Simulation summary

the reaction Ta(CH3)Cl4* + H* → TaCl4* + CH4* on Al-terminated Al3Ta(110) was studied in rev-vdW-DF2, where its Ta-C bond length in the transition state (breaking bond) equals 2.46 Å, its C-H bond length in the transition state (forming bond) equals 1.38 Å, its magnitude of the imaginary vibrational wavenumber at the saddle point, slab kept rigid equals 746 cm⁻¹, its transition-state net Bader charge of the adsorbate equals -1.85 e and its zero-point energy correction to the forward activation energy equals 0.03 eV. Within rev-vdW-DF2, Ta(CH3)3* → Ta(CH3)2* + CH3* on the N-terminated ε-TaN(10-11) surface is found to have a Ta-C bond length in the transition state (breaking bond) of 3.00 Å, a magnitude of the imaginary vibrational wavenumber at the saddle point, slab kept rigid of 57 cm⁻¹, a transition-state net Bader charge of the adsorbate of 0.19 e and a zero-point energy correction to the forward activation energy of 0.01 eV. the reaction Ta(cyclo[CCHCHCHCH])(Cp)* → Ta(Cp)* + cyclo[CCHCHCHCH]* on Si-terminated TaSi2(10-12) was studied in rev-vdW-DF2, where its Ta-C bond length in the transition state (breaking bond) equals 2.93 Å, its magnitude of the imaginary vibrational wavenumber at the saddle point, slab kept rigid equals 143 cm⁻¹, its transition-state net Bader charge of the adsorbate equals -0.07 e and its zero-point energy correction to the forward activation energy equals -0.02 eV.